According to MACE-MPA-0 (machine-learned potential), BaPb2Zn3O6 (space group C2) has an incompressibility of 79 GPa.
According to PBE+D4, trigonal AlGaSeTe (space group P3m1) has an incompressibility of 33 GPa.